Formula; Space group; System; Theory; Electron affinity χ [eV]
hexagonal LaBr3; P6_3/m; (21-30) slab, 2 Br termination above Br and La, from the bulk band edges; r²SCAN+rVV10; 3.85
orthorhombic CaZrO3; Pnma; (001) slab, 2 O termination above O, from the bulk band edges; HSE06; 1.40